| compound | symmetry | case | functional | remark | result |
|---|---|---|---|---|---|
| tetragonal Nb4N3 | - | - | r2SCAN | - | electronic DOS in a window of about ±0.4 eV centered on the Fermi energy 0.373 states/eV per atom |
| omega-phase Ti | - | Bi substitutional (Bi_Ti) (11-fold site), 1 of 36 replaced | MS1 | - | electronic DOS in a window of about ±0.4 eV centered on the Fermi energy 1.068 states/eV per atom |
| Mg-In-Sn compound Mg9In2Sn | P4/mmm, no. 123 | neutral In self-interstitial (In_i), 24-atom supercell | LDA | - | electronic DOS in a window of about ±0.4 eV centered on the Fermi energy 0.382 states/eV per atom |
| Mg-Pt-Sn compound Mg2PtSn | P4/mmm, no. 123 | - | revTPSS | - | electronic DOS in a window of about ±0.4 eV centered on the Fermi energy 0.360 states/eV per atom |
| A15 Ta3Sn | - | - | vdW-DF3-opt2 | - | electronic DOS in a window of about ±0.4 eV centered on the Fermi energy 1.021 states/eV per atom |
| Ti-Nb-Co-Al compound TiNbCo4Al2 | P-4m2, no. 115 | substitutional Ta on the Nb site (Ta_Nb), 1 of 4 replaced | PBEsol | - | electronic DOS in a window of about ±0.4 eV centered on the Fermi energy 0.823 states/eV per atom |
| Hf2CrMn3 | R-3m | - | TM | doubtful | electronic DOS in a window of about ±0.4 eV centered on the Fermi energy 0.842 states/eV per atom; electron spin polarization in an energy window around E_F 23.44 %; largest local spin magnetic moment μ_spin 1.281 μ_B |
| Cu4TeSeS2 | P1, no. 1 | - | SOGGA | - | electronic DOS in a window of about ±0.4 eV centered on the Fermi energy 0.247 states/eV per atom |
| D019 MoCo3 | - | substitutional Ti on the Mo site (Ti_Mo), 1 of 6 replaced | r2SCAN | - | electronic DOS in a window of about ±0.4 eV centered on the Fermi energy 0.645 states/eV per atom; electron spin polarization in an energy window around E_F -5.64 %; largest local spin magnetic moment μ_spin 0.675 μ_B |
| Ge3C2 | Imm2 | neutral Ge vacancy (next to 2 C), 30-atom cell | r2SCAN | - | electronic DOS in a window of about ±0.4 eV centered on the Fermi energy 0.140 states/eV per atom |
| gold tin antimonide Au2SnSb2 | R-3m, no. 166 | neutral Cu interstitial (Cu_i), 35-atom supercell | SOGGA11 | - | electronic DOS in a window of about ±0.4 eV centered on the Fermi energy 0.464 states/eV per atom |
| Zr-Pt-Cu compound Zr4PtCu | P4/mmm, no. 123 | substitutional Al on the Pt site (Al_Pt), 1 of 4 replaced | r2SCAN | - | electronic DOS in a window of about ±0.4 eV centered on the Fermi energy 0.710 states/eV per atom |